Simulation summary

With PBEsol, we obtain for Ag$_2$AuPdSn$_2$ in No. 129 a frequency of the lowest Γ-point optical mode (negative values denote imaginary frequencies) of 30.59 cm^-1.
With PET-OMat-S (machine-learned potential), we obtain for Pt3S3TeSe2 in Cm (-0.8% biaxial strain in the (001) plane) (remark: doubtful: it relaxed to a cell whose proportions differ from the given one's by over 8%) a ΔE vs. the undeformed cell of 0.871 meV/atom and a ⟨σ$_∥$⟩ (tension positive) of -0.724 GPa.
With BEEF-vdW, we obtain for PbTa$_2$W$_3$ in No. 65 a heat of formation of 0.42 eV per atom.
With HSE06, we obtain for Cu$_2$LaLuO$_6$ in No. 155 (remark: doubtful: it includes the strain energy of another functional's geometry) a heat of formation of -1.87 eV per atom.
With HLE16, we obtain for ordered Cd$_{0.5}$Hg$_{0.5}$S in No. 11 a calculated minimum direct energy gap of 1.714 eV.
With r2SCAN, we obtain for PdZnC4N4 in P42/mcm (at 3 GPa) a conduction-band effective mass of 1.31 m₀.
Calculations on Mg2Zr2AgPdIn2 in P-4m2 with r2SCAN yield a heat of formation of -0.33 eV per atom.
Calculations on Co$_2$CrGaO$_6$ in No. 146 ((0001)-plane biaxial strain: +0.8%) with vdW-DF-C09 yield a net magnetization of 0.30 μB per atom.
Calculations on Br$_4$CrLi$_2$ in No. 12 ((010)-plane biaxial strain: -0.8%) with HSE06 yield a conduction-band effective mass of 1.99 m₀.
Experimentally, unstrained O2Si (amorphous, fused silica) has a band gap of 9.0 eV (298 K). With DD-RSH-CAM, we obtain for O$_2$Si in No. 9 (shear strain of +4.5% between the [010] and [001] directions) a calculated electronic band gap of 10.85 eV.
With PBEsol, we obtain for wolframite InO$_4$Ta a hole conductivity effective mass (directional harmonic mean) of 1.980 m₀.
With PBEsol+SOC, we obtain for TaAu2Cu in P4/mmm an electronic density of states near the Fermi level (within about 0.2 eV) of 0.517 states/eV per atom and an avg. Fermi velocity v$_F$ of 6.144 10⁵ m/s.
With SevenNet-0 (machine-learned potential), we obtain for Hg$_2$SeTe$_4$Zn$_3$ in No. 160 a c$_{44}$ of 10.98 GPa, a Poisson's ratio from the Hill-averaged bulk and shear moduli of 0.362, an isotropic aggregate V$_P$ of 2.964 km/s, a v$_t$ (polycrystal) of 1.377 km/s and a Debye characteristic temperature from elastic data of 146.8 K.
With MACE-MPA-0 (machine-learned potential), we obtain for AlC$_2$Nb$_2$Ti in No. 194 a heat of formation of -0.68 eV per atom.
Calculations on F$_6$HgMgRb$_2$ in No. 225 with PBEsol+D3 yield a calculated electronic band gap of 3.19 eV.
With revTPSS, we obtain for In2GaAlN4 in Amm2 (-0.5% uniaxial strain along [100]) a ΔE vs. the undeformed cell of 0.271 meV/atom and a uniaxial stress (tension positive) of -0.984 GPa.
Calculations on TaW2B4 in Immm with PBEsol yield a volume per atom of 9.7 Å3/atom.
Calculations on D019 Co$_3$Mo (+1% (0001) biaxial strain, out-of-plane dimension fixed) with PET-OMat-S (machine-learned potential) yield a ΔE vs. the undeformed cell of 3.744 meV/atom and a ⟨σ$_∥$⟩ (tension positive) of 5.190 GPa.
With PET-OMat-S+D3(BJ) (machine-learned potential), we obtain for GeInS$_3$ in No. 12 a bulk modulus B$_0$ of 36 GPa.
With PBEsol+DMFT, we obtain for Nb$_2$S$_4$Te$_2$V in No. 156 a largest paramagnetic-state d-shell local moment at long times of 0.812 Bohr magnetons, a largest instantaneous d-electron local moment of 2.022 Bohr magnetons and a quasiparticle mass renormalization of 1.437.
With r2SCAN, we obtain for KCaClBr2 in Cmcm a frequency of the lowest Γ-point optical mode (negative values denote imaginary frequencies) of 41.19 cm^-1.
With LDA, we obtain for IrMgSn$_2$ in No. 63 (-3% strain applied along the [001] axis) an electronic density of states near the Fermi level (within about 0.2 eV) of 0.305 states/eV per atom.
Calculations on H$_2$LaO$_4$Yb in No. 6 ((100)-plane biaxial strain: -2.4%) with r2SCAN+rVV10 yield a volume per atom of 11.3 Å3/atom.
With HSE06, we obtain for Ag7Cu in I4/mmm a bulk modulus B$_0$ of 91 GPa.
With LDA, we obtain for NiRu$_7$ in No. 187 ((10$\bar{1}$0)-plane biaxial strain: -0.5%) an electronic density of states near the Fermi level (within about 0.2 eV) of 1.113 states/eV per atom.
Calculations on O$_7$Ru$_2$Sr$_3$ in No. 139 with r2SCAN (remark: doubtful: two programs disagree under PBEsol) yield a highest spin moment of any atom of 1.429 Bohr magnetons.
Calculations on Nb$_2$O$_6$Sr in No. 162 (-2.4% (0001) biaxial strain, out-of-plane dimension fixed) with HSE06+BSE yield a binding energy of the lowest Q = 0 exciton of 0.927 eV, an E$_X$ (lowest bright state) of 4.543 eV and a RI at 589 nm (incl. excitons) of 2.201.
With MACE-MPA-0 (machine-learned potential), we obtain for Al$_2$AsGaP$_2$ in No. 107 a heat of formation of -0.21 eV per atom.
In the lab, Te2Zr (P-3m1) shows a density of 6.38 g/cm³. With r2SCAN+D3(BJ), we obtain for Te$_2$Zr in No. 166 a mass per unit volume of 6.114 g/cc, a ⟨d$_{NN}$⟩ of 2.903 Å, a lattice parameter a of 3.983 Å, a cell parameter along the c axis of 41.10 Å and a mean bond length between the Te site and its 3 nearest neighbours of 2.903 Å.
Calculations on GaNi$_5$P in No. 123 (lattice parameters set to Pd$_5$GaP values) with optB88-vdW yield an electronic density of states near the Fermi level (within about 0.2 eV) of 0.394 states/eV per atom.
Calculations on ordered Hf$_{1.5}$Zr$_{0.5}$C in No. 6 (+2% strain applied along the [010] axis) with revTPSS yield an electronic density of states near the Fermi level (within about 0.2 eV) of 0.555 states/eV per atom.
Calculations on Ir2NiCuAl2 in P4mm with LDA yield a calculated electronic band gap of 0.00 eV.